zinc-blende GaAs [F-43m], Ga on As's site next to Ga on As's site, charge 0, spin 1, about Cs symmetry, nucleus: As with 4 Ga at 2.45 to 2.47 Å, 3.98 Å from the atom with the most spin by DD-PBE0 on HSE06 geometries (remark: the ground state is unsure; the isotropic part lacks core polarization) => ⁷⁵As isotropic hyperfine coupling constant a_iso 10.1 MHz, ⁷⁵As anisotropic hyperfine constant b (A∥ = a + 2b) 9.34 MHz
rutile germanium dioxide [P4_2/mnm], substitutional As on the Ge site complexed with the O vacancy, charge 0, spin 1/2, about Cs symmetry, nucleus: As with 5 O at 1.90 to 2.00 Å, part of the defect, 2.79 Å from the atom with the most spin by DD-PBE0 on HSE06 geometries (remark: this charge is never the stable one; the isotropic part lacks core polarization) => ⁷⁵As isotropic hyperfine coupling constant a_iso 2268 MHz, ⁷⁵As anisotropic hyperfine constant b (A∥ = a + 2b) -9.27 MHz